First-principles data

MoP4 [C2/c, no. 15] (after r2SCAN structural relaxation, unit cell with a < c < b) was studied in r²SCAN (remark: its Fermi surface is small, so slight doping could change this greatly), where its ⟨vF⟩ equals 3.37 ×10⁵ m/s.
Cr on Ga's site in β-Ga2O3 [C2/m] (charge 0, spin 3/2, on the Ga site with 6 O at a mean 2.00 Å, about Cs symmetry, nucleus: Ga with 4 O at 1.83 to 1.87 Å, 3.41 Å from the atom with the most spin, mean of 2 alike) was studied in HSE, where its e²qQ/h for ⁶⁹Ga equals 15.3 MHz, its nuclear quadrupole coupling asymmetry η equals 0.66, its spin density integrated over the atom's Voronoi cell equals 0.002 electrons, its integrated s spin density inside the atomic PAW sphere equals 0.001 electrons and its PAW-sphere p spin population of the atom equals 0.001 electrons.
Within ωB97X-D3(BJ), gaseous BCl2(PH3) (name: dichloro(phosphine)boron) is found to have a charge on the B atom from Hirshfeld population analysis (HPA) of -0.05 e, a Hirshfeld charge per Cl atom of -0.13 e, a Hirshfeld (stockholder) charge on the phosphane ligand of 0.30 e, a B Hirshfeld spin population of 0.43, a Hirshfeld spin density on each chlorine atom of 0.11 and a Hirshfeld spin population (Nα − Nβ) of the phosphine moiety of 0.36.
The reaction HfCp2Me2 → HfC11H13* + CH3* (HfCp2Me2 = bis(cyclopentadienyl)dimethylhafnium) on bare Cu(111) (0.88 nm² cell, gas at 10 Pa) was studied in transition-state theory on r2SCAN+rVV10 (remark: this method missed its lab check on sticking probabilities; from a constrained structure, not a true saddle; with estimated vibrations), where its log10 of the prefactor of the reaction from the adsorbed state in s⁻¹ at 250 °C equals 11.5 and its common logarithm of the forward reaction rate coefficient (per second, from the adsorbed state) at 250 °C equals 5.8.